First-principles data

Task: estimate the r2SCAN + SOC result for tetragonal NiPd5Se (#123).
Answer: magnetic anisotropy energy density 0.055 MJ/m³ and magnetic anisotropy energy (MAE) 0.037 meV per magnetic atom

Q: What does r2SCAN + SOC give for orthorhombic Ni2RhPt5 (#55)?
A: The magnetic anisotropy energy density is 1.20 MJ/m³, the magnetic anisotropy energy (MAE) is 0.28 meV per magnetic atom, the anisotropy field is 8.9 T, the hardness parameter κ is 3.63 and the theoretical maximum energy product is 23 kJ/m³.

Q: What does r2SCAN + SOC give for CrMoSe2S2 (P-6m2)?
A: The magnetic anisotropy energy density is -0.74 MJ/m³ and the magnetic anisotropy energy (MAE) is -0.52 meV per magnetic atom.

Task: estimate the r2SCAN + SOC result for tetragonal TiMn4Al3 (#123).
Answer: magnetic anisotropy energy density 0.093 MJ/m³, magnetic anisotropy energy (MAE) 0.017 meV per magnetic atom, anisotropy field 0.21 T, hardness parameter κ 0.30 and theoretical maximum energy product 153 kJ/m³

Task: estimate the r2SCAN + SOC result for monoclinic MnCo2 (#12).
Answer: magnetic anisotropy energy density 0.17 MJ/m³, magnetic anisotropy energy (MAE) 0.012 meV per magnetic atom, anisotropy field 0.18 T, hardness parameter κ 0.20 and theoretical maximum energy product 310 kJ/m³

Q: What does r2SCAN + SOC give for tetragonal Ti2Fe2Rh2InAl (#115)?
A: The magnetic anisotropy energy density is -0.18 MJ/m³ and the magnetic anisotropy energy (MAE) is -0.065 meV per magnetic atom.

Q: What does r2SCAN + SOC give for orthorhombic Fe4Rh3Ir (#47)?
A: The magnetic anisotropy energy density is 0.011 MJ/m³ and the magnetic anisotropy energy (MAE) is 0.0018 meV per magnetic atom.

Q: What does r2SCAN + SOC give for tetragonal TiFe3Rh4 (#123)?
A: The magnetic anisotropy energy density is -0.51 MJ/m³ and the magnetic anisotropy energy (MAE) is -0.12 meV per magnetic atom.

Task: estimate the r2SCAN + SOC result for Mn4ZnAlC2 (P-6m2).
Answer: magnetic anisotropy energy density 0.38 MJ/m³ and magnetic anisotropy energy (MAE) 0.054 meV per magnetic atom

Q: What does r2SCAN + SOC give for Co5Pt (P4/mmm)?
A: The magnetic anisotropy energy density is -0.65 MJ/m³ and the magnetic anisotropy energy (MAE) is -0.057 meV per magnetic atom.

Task: estimate the r2SCAN + SOC result for RaLaFeO4 (I4mm).
Answer: magnetic anisotropy energy density 0.027 MJ/m³ and magnetic anisotropy energy (MAE) 0.018 meV per magnetic atom

Task: estimate the r2SCAN + SOC result for orthorhombic Ta2FeB2 (#71).
Answer: magnetic anisotropy energy density 0.93 MJ/m³, magnetic anisotropy energy (MAE) 0.32 meV per magnetic atom, anisotropy field 5.5 T, hardness parameter κ 2.53 and theoretical maximum energy product 36 kJ/m³

Task: estimate the r2SCAN + SOC result for orthorhombic HfZr5Co6 (#71).
Answer: magnetic anisotropy energy density 0.063 MJ/m³ and magnetic anisotropy energy (MAE) 0.013 meV per magnetic atom

Q: What does r2SCAN + SOC give for orthorhombic HfCoRhCu (#47)?
A: The magnetic anisotropy energy density is 0.096 MJ/m³ and the magnetic anisotropy energy (MAE) is 0.033 meV per magnetic atom.

Task: estimate the r2SCAN + SOC result for tetragonal K3Mn2Cl7 (#139).
Answer: magnetic anisotropy energy density 0.0035 MJ/m³ and magnetic anisotropy energy (MAE) 0.0035 meV per magnetic atom

Q: What does r2SCAN + SOC give for Ni5S4 (I-42m)?
A: The magnetic anisotropy energy density is 0.042 MJ/m³ and the magnetic anisotropy energy (MAE) is 0.011 meV per magnetic atom.

Q: What does r2SCAN + SOC give for tetragonal Zr2FeRh (#123)?
A: The magnetic anisotropy energy density is -0.086 MJ/m³ and the magnetic anisotropy energy (MAE) is -0.037 meV per magnetic atom.

Task: estimate the r2SCAN + SOC result for CaYCo4Ge4 (P4/mmm).
Answer: magnetic anisotropy energy density -0.0088 MJ/m³ and magnetic anisotropy energy (MAE) -0.0022 meV per magnetic atom

Task: estimate the r2SCAN + SOC result for tetragonal VNi2Ru (#123).
Answer: magnetic anisotropy energy density -0.029 MJ/m³ and magnetic anisotropy energy (MAE) -0.0021 meV per magnetic atom

Q: What does r2SCAN + SOC give for tetragonal Cr4MnAl (#123)?
A: The magnetic anisotropy energy density is 0.34 MJ/m³, the magnetic anisotropy energy (MAE) is 0.035 meV per magnetic atom, the anisotropy field is 1.5 T, the hardness parameter κ is 1.16 and the theoretical maximum energy product is 63 kJ/m³.

Q: What does r2SCAN + SOC give for hexagonal Ba3V2O3S4 (#173)?
A: The magnetic anisotropy energy density is 0.038 MJ/m³ and the magnetic anisotropy energy (MAE) is 0.063 meV per magnetic atom.

Q: What does r2SCAN + SOC give for CaCu5-type YFe5?
A: The magnetic anisotropy energy density is -0.41 MJ/m³ and the magnetic anisotropy energy (MAE) is -0.046 meV per magnetic atom.

Task: estimate the r2SCAN + SOC result for hexagonal MgMnB4 (#191).
Answer: magnetic anisotropy energy density 0.34 MJ/m³ and magnetic anisotropy energy (MAE) 0.11 meV per magnetic atom

Task: estimate the r2SCAN + SOC result for rhombohedral La2YFe9 (#166).
Answer: magnetic anisotropy energy density -0.33 MJ/m³ and magnetic anisotropy energy (MAE) -0.045 meV per magnetic atom

Q: What does r2SCAN + SOC give for Ti2CoIr2CuGa2 (P-4m2)?
A: The magnetic anisotropy energy density is -0.30 MJ/m³ and the magnetic anisotropy energy (MAE) is -0.20 meV per magnetic atom.

Q: What does r2SCAN + SOC give for tetragonal Ni5Ir (#123)?
A: The magnetic anisotropy energy density is 0.31 MJ/m³ and the magnetic anisotropy energy (MAE) is 0.022 meV per magnetic atom.

Task: estimate the r2SCAN + SOC result for monoclinic Co3Ni2Rh2 (#12).
Answer: magnetic anisotropy energy density 0.35 MJ/m³, magnetic anisotropy energy (MAE) 0.036 meV per magnetic atom, anisotropy field 0.68 T, hardness parameter κ 0.52 and theoretical maximum energy product 330 kJ/m³

Q: What does r2SCAN + SOC give for orthorhombic Sc3Co2In3 (#71)?
A: The magnetic anisotropy energy density is 0.14 MJ/m³ and the magnetic anisotropy energy (MAE) is 0.068 meV per magnetic atom.

Task: estimate the r2SCAN + SOC result for orthorhombic WMnB (#62).
Answer: magnetic anisotropy energy density 2.01 MJ/m³, magnetic anisotropy energy (MAE) 0.40 meV per magnetic atom, anisotropy field 7.2 T, hardness parameter κ 2.28 and theoretical maximum energy product 97 kJ/m³

Task: estimate the r2SCAN + SOC result for tetragonal VMn5Al4 (#123).
Answer: magnetic anisotropy energy density -0.096 MJ/m³ and magnetic anisotropy energy (MAE) -0.014 meV per magnetic atom

Task: estimate the r2SCAN + SOC result for tetragonal MnRh3Pt12 (#123).
Answer: magnetic anisotropy energy density 0.043 MJ/m³ and magnetic anisotropy energy (MAE) 0.065 meV per magnetic atom

Q: What does r2SCAN + SOC give for orthorhombic Ni14ZnGa (#38)?
A: The magnetic anisotropy energy density is 0.21 MJ/m³, the magnetic anisotropy energy (MAE) is 0.019 meV per magnetic atom, the anisotropy field is 0.90 T and the hardness parameter κ is 0.88.